Computed values

DFT-r2SCAN run on tetragonal rubidium tetraperoxoniobate (space group I-42m, tetragonal) finished: atomic volume = 16.7 Å^3/atom
RPBE run on TaNbC2 (space group R-3m), (10-14) surface finished: RPBE adsorption energy of H = 0.19 eV, energy of adsorption of OH (GGA-RPBE) = -0.63 eV, relative adsorption energy Ead(H) − Ead(OH) at the RPBE level = 0.82 eV
DFT-r2SCAN run on LiPbF3 (space group R3c), (11-20) surface finished: surface energy = 0.51 J/m²
DFT (LDA) run on orthorhombic ordered ScSe0.25S0.75 (space group Cmmm, orthorhombic), nitrogen interstitial finished: E_bind (single N interstitial) = -0.03 eV, volume change on inserting one N atom = 15.4 Å3, change in total magnetic moment of the cell on adding one N atom = 0.00 μB
HSE06, as a correction to r2SCAN+rVV10 run on monoclinic ordered Sb2Te1.5Se1.5(100) surface (space group Cm, monoclinic) (remark: from the mean of two unlike faces) finished: E_vac − E_VBM (HSE06) = 4.68 eV, E_vac − EC (HSE06) = 4.47 eV
r2SCAN+rVV10 run on orthorhombic N4 Si1 Sn1 Zn2 (space group Pmn21, orthorhombic) finished: magnetic moment per atom = 0.00 μ_B/atom
the study of doping limits (r2SCAN, against HSE06's band edges) run on KNa2Bi (space group Fm-3m) finished: n-type Fermi-level pinning position below the conduction band edge = -0.40 eV, p-type Fermi level limit above Ev = -0.46 eV
DFT-r2SCAN run on huntite-type terbium gallium borate (remark: 4f moments left out) finished: magnetic moment per atom = 0.00 μ_B/atom
r2SCAN+U run on CdI2-type nickel dioxide finished: atomic volume = 10.3 Å^3/atom
DFT-HSE06 run on Mg2Si2As3P (space group C2) finished: theoretical lowest direct bandgap = 1.80 eV
r2SCAN+rVV10 run on orthorhombic Ag2 S4 Sn1 Sr1 (space group I222, orthorhombic) finished: magnetic moment per atom = 0.00 μ_B/atom
DFT-r2SCAN run on rhombohedral Fe3 Si2(02-21) surface (space group R-3m, rhombohedral) finished: surface energy = 1.92 J/m²